Simulation summary

Compound & Space group & Case & Theory & Remark & Electron band mass [m0] \\
\hline
InO₃Sc & R3c & pressurized to 12 GPa & DFT (PBEsol) & - & 0.40 \\
Ge₂SSe₃Sn₂ & Pm & (001) plane strained biaxially by +3%, remaining dimensions unchanged & rVV10 & doubtful & 0.41 \\
GaN₃ScY & Cm & -2% isotropic strain within the (001) plane & DFT (PBEsol) & - & 0.25 \\
SnGeTe2 & - & sheet, +2% biaxial strain in its plane & revPBE & - & 0.11 \\